According to PBEsol + non-self-consistent spin-orbit coupling on rescaled r²SCAN geometries, an isolated 1.42 nm thick (100) slab of Mo [No. 229] ([001] transport, 9 ML slab, 300 K) (remark: not checked against measurements) has a ballistic conductance per width (Fermi level shifted by -0.2 eV) of 14.9 G₀/nm, a ballistic conductance per width (Fermi level shifted by -0.1 eV) of 15.1 G₀/nm, a ballistic conductance per width (Fermi level shifted by +0.1 eV) of 17.9 G₀/nm and a ballistic conductance per width (Fermi level shifted by +0.2 eV) of 17.4 G₀/nm.
According to PBEsol + non-self-consistent spin-orbit coupling on rescaled r²SCAN geometries, a free-standing 1.35 nm thick (110) film of Rh [Fm-3m] (10 atomic layers, 300 K, current along [1-10]) (remark: not checked against measurements; functionals differ widely on its moments) has a ballistic conductance per width of 27.2 G₀/nm, a ballistic conductance per cross-sectional area of 1.58 ×10¹⁵ S/m², a ratio to the bulk's ballistic conductance per area of 0.691 and a ratio to the bulk's conductivity (at the same constant relaxation time) of 0.498.
According to PBEsol on rescaled r²SCAN geometries, an isolated 0.77 nm thick (100) slab of Ir [No. 225] (slab of 4 atomic layers, ordered F adlayer (6.7 atoms/nm²) on the top surface, 300 K, transport along [011]) (remark: not checked against measurements) has a ballistic conductance per width of 14.7 G₀/nm, a ballistic conductance per cross-sectional area of 1.49 ×10¹⁵ S/m², a ratio to the bulk's ballistic conductance per area of 0.729, a ratio to the bulk's conductivity (at the same constant relaxation time) of 0.408 and a ratio to the clean film's ballistic conductance (along the same crystal direction) of 0.664.
According to PBEsol on rescaled r²SCAN geometries, an isolated 1.12 nm thick (111) slab of AlRu [No. 221] (13 atomic planes, Al termination on each side, ordered N adsorption on the top surface at 6.5 atoms nm⁻², [1-21] transport at 300 K) (remark: not checked against measurements) has a ballistic conductance per width of 8.81 G₀/nm, a ballistic conductance per cross-sectional area of 0.611 ×10¹⁵ S/m², a ratio to the bulk's ballistic conductance per area of 0.445, a ratio to the bulk's conductivity (at the same constant relaxation time) of 0.199 and a ratio to the clean film's ballistic conductance (along the same crystal direction) of 0.822.
According to RPBE on rescaled r²SCAN geometries, an isolated 0.46 nm thick (111) slab of Mo3Si [No. 223] (7 atomic layers, Si-terminated on both sides, T = 300 K, transport along [1-21]) (remark: not checked against measurements) has a ballistic conductance per width (Fermi level shifted by -0.2 eV) of 1.23 G₀/nm, a ballistic conductance per width (Fermi level shifted by -0.1 eV) of 1.85 G₀/nm, a ballistic conductance per width (Fermi level shifted by +0.1 eV) of 2.58 G₀/nm and a ballistic conductance per width (Fermi level shifted by +0.2 eV) of 1.84 G₀/nm.
At the r2SCAN meta-GGA level, a free-standing 1.86 nm thick (111) film of Cu [Fm-3m] (9 atomic layers, with 9 H atoms/nm² adsorbed in an ordered layer on the top face, 300 K, current along [1-21]) (remark: not checked against measurements) shows a ballistic conductance per width of 21.5 G₀/nm, a ballistic conductance per cross-sectional area of 0.898 ×10¹⁵ S/m², a ratio to the bulk's ballistic conductance per area of 0.795, a ratio to the bulk's conductivity (at the same constant relaxation time) of 0.592 and a ratio to the clean film's ballistic conductance (along the same crystal direction) of 0.815.
At the r2SCAN meta-GGA level, an isolated 1.77 nm thick (001) slab of AsNb [No. 109] (non-symmetric slab, 12 layers of atoms, niobium-terminated upper face decorated with ordered fluorine adatoms (8.3 nm⁻²), at 300 K, current parallel to the less resistive <100> axis in the film plane) (remark: not checked against measurements) shows a ballistic conductance per width of 7.67 G₀/nm, a ballistic conductance per cross-sectional area of 0.336 ×10¹⁵ S/m², a ratio to the bulk's ballistic conductance per area of 6.66 and a ratio to the bulk's conductivity (at the same constant relaxation time) of 5.59.
According to RPBE on rescaled PBEsol geometries, a free-standing 1 nm thick (110) film of CoAl [Pm-3m] (5 atomic layers, 300 K, current along [1-10]) (remark: not checked against measurements) has a ballistic conductance per width (Fermi level shifted by -0.2 eV) of 7.79 G₀/nm, a ballistic conductance per width (Fermi level shifted by -0.1 eV) of 7.72 G₀/nm, a ballistic conductance per width (Fermi level shifted by +0.1 eV) of 5.81 G₀/nm and a ballistic conductance per width (Fermi level shifted by +0.2 eV) of 7.65 G₀/nm.
According to PBEsol + non-self-consistent spin-orbit coupling on rescaled r²SCAN geometries, an isolated 0.84 nm thick (10-10) slab of MoP [No. 187] (P-terminated upper face, dissimilar lower face, 6 atomic layers, I ∥ [0001] at 300 K) (remark: not checked against measurements) has a ballistic conductance per width (Fermi level shifted by -0.2 eV) of 8.70 G₀/nm, a ballistic conductance per width (Fermi level shifted by -0.1 eV) of 9.70 G₀/nm, a ballistic conductance per width (Fermi level shifted by +0.1 eV) of 7.35 G₀/nm and a ballistic conductance per width (Fermi level shifted by +0.2 eV) of 5.91 G₀/nm.
According to r2SCAN meta-GGA, an isolated 1.46 nm thick (100) slab of AlPt [No. 198] (12 atomic planes, Al/Pt-terminated top and bottom, each cut 0.92 Å above the next Al/Pt plane, 300 K, J ∥ higher-σ in-plane <100> axis) (remark: not checked against measurements) has a ballistic conductance per width (Fermi level shifted by -0.2 eV) of 4.88 G₀/nm, a ballistic conductance per width (Fermi level shifted by -0.1 eV) of 5.36 G₀/nm, a ballistic conductance per width (Fermi level shifted by +0.1 eV) of 5.33 G₀/nm and a ballistic conductance per width (Fermi level shifted by +0.2 eV) of 6.13 G₀/nm.
At the RPBE on rescaled r²SCAN geometries level, an isolated 1.84 nm thick (010) slab of NiSi [No. 62] ([100] transport, 11 ML slab, 300 K) (remark: not checked against measurements) shows a ballistic conductance per width of 14.2 G₀/nm, a ballistic conductance per cross-sectional area of 0.591 ×10¹⁵ S/m², a ratio to the bulk's ballistic conductance per area of 0.927 and a ratio to the bulk's conductivity (at the same constant relaxation time) of 0.680.
According to RPBE on rescaled r²SCAN geometries, an isolated 0.46 nm thick (112) slab of Al3Ti [No. 139] (D022 structure, 2 atomic layers, 300 K, current along [1-10]) (remark: not checked against measurements; functionals differ widely on its moments) has a ballistic conductance per width of 2.25 G₀/nm, a ballistic conductance per cross-sectional area of 0.377 ×10¹⁵ S/m², a ratio to the bulk's ballistic conductance per area of 0.787 and a ratio to the bulk's conductivity (at the same constant relaxation time) of 0.569.
According to PBEsol on rescaled r²SCAN geometries, an isolated 3.02 nm thick (111) slab of W [No. 229] ([10-1] transport, 33 ML slab, 300 K) (remark: not checked against measurements) has a ballistic conductance per width (Fermi level shifted by -0.2 eV) of 20.0 G₀/nm, a ballistic conductance per width (Fermi level shifted by -0.1 eV) of 17.7 G₀/nm, a ballistic conductance per width (Fermi level shifted by +0.1 eV) of 17.8 G₀/nm and a ballistic conductance per width (Fermi level shifted by +0.2 eV) of 18.9 G₀/nm.
At the PBEsol on rescaled r²SCAN geometries level, a free-standing 0.85 nm thick (110) film of IrAl [Pm-3m] (4 atomic layers, 300 K, current along [001]) (remark: not checked against measurements) shows a ballistic conductance per width of 9.37 G₀/nm, a ballistic conductance per cross-sectional area of 0.858 ×10¹⁵ S/m², a ratio to the bulk's ballistic conductance per area of 2.51 and a ratio to the bulk's conductivity (at the same constant relaxation time) of 2.20.
According to RPBE on rescaled r²SCAN geometries, an isolated 0.71 nm thick (111) slab of Al3Sc [No. 221] (slab of 3 atomic layers, ordered O adlayer (3.5 atoms/nm²) on the top surface, 300 K, transport along [10-1]) (remark: not checked against measurements) has a ballistic conductance per width of 3.05 G₀/nm, a ballistic conductance per cross-sectional area of 0.330 ×10¹⁵ S/m², a ratio to the bulk's ballistic conductance per area of 0.588, a ratio to the bulk's conductivity (at the same constant relaxation time) of 0.257 and a ratio to the clean film's ballistic conductance (along the same crystal direction) of 0.943.
According to PBEsol + non-self-consistent spin-orbit coupling on rescaled r²SCAN geometries, an isolated 0.39 nm thick (001) slab of MoSi2 [No. 139] ([110] transport at 300 K, 3 atomic layers, two Si-terminated surfaces with an as-cut outer Si–Mo interlayer distance of 1.29 Å) (remark: not checked against measurements; the relaxation wasn't fully converged; functionals differ widely on its moments; run without spin, though it may be magnetic) has a ballistic conductance per width (Fermi level shifted by -0.2 eV) of 6.55 G₀/nm, a ballistic conductance per width (Fermi level shifted by -0.1 eV) of 6.44 G₀/nm, a ballistic conductance per width (Fermi level shifted by +0.1 eV) of 7.20 G₀/nm and a ballistic conductance per width (Fermi level shifted by +0.2 eV) of 6.10 G₀/nm.
According to PBEsol on rescaled r²SCAN geometries, an isolated 1.17 nm thick (10-10) slab of Ru [No. 194] (thickness 10 atomic layers, two Ru-terminated surfaces, each cut 0.78 Å above the underlying layer, T = 300 K, I ∥ [0001]) (remark: not checked against measurements; functionals differ widely on its moments) has a ballistic conductance per width of 17.2 G₀/nm, a ballistic conductance per cross-sectional area of 1.14 ×10¹⁵ S/m², a ratio to the bulk's ballistic conductance per area of 0.675, a ratio to the bulk's conductivity (at the same constant relaxation time) of 0.369 and a share of the ballistic conductance in the majority spin channel of 53 %.